Calculated properties

* post-reactive complex for SnH2Cl2 + AlH3 → SnH3Cl + AlH2Cl (ligand exchange, gas phase), singlet: ωB97X-D3(BJ) Al–Cl distance (bond formed in the reaction) 2.16 Å, MBO of the Al–Cl bond that forms in the reaction 0.96
* gas-phase ligand-exchange intermediate (reactants MoOCl3 + Al(C2H5)3, products MoO(C2H5)Cl2 + Al(C2H5)2Cl), doublet, with both the old and the new bonds, off the path: ωB97X-D3(BJ) Al–Cl distance (bond formed in the reaction) 2.24 Å, MBO of the Al–Cl bond that forms in the reaction 0.65
* the product complex of the gas-phase protolysis AlHCl2 + H2 → AlH2Cl + HCl, singlet: ωB97X-D3(BJ) r(Al–Cl) of the scissile bond 2.59 Å, Mayer bond order (MBO) of the Al–Cl bond cleaved during the reaction 0.33, H···H separation for the bond broken by the reaction 3.68 Å, Mayer bond order of the H-H bond cleaved in the reaction 0.00, Al–H distance (bond formed in the reaction) 1.58 Å, MBO of the Al–H bond that forms in the reaction 0.96
* the reactant complex of the gas-phase ligand exchange VCl4 + Al(C2H5)3 → V(C2H5)Cl3 + Al(C2H5)2Cl, doublet: ωB97X-D3(BJ) Al–Cl distance (bond formed in the reaction) 2.65 Å, MBO of the Al–Cl bond that forms in the reaction 0.22